Task: estimate the HSE06+D3 result for Rb2(NO2)Br [Pbca].
Answer: calculated band gap 4.60 eV

Q: What does DFT-HSE06 give for CuZnAl2Si3BN8 [P-4]?
A: The calculated band gap is 3.79 eV.

Task: estimate the HSEsol result for ZnAl2P2S [Cmc21].
Answer: calculated band gap 2.41 eV

Q: What does r2SCAN+U+rVV10 give for CuSb6O8(SO4)2 [P-1]?
A: The calculated band gap is 1.49 eV.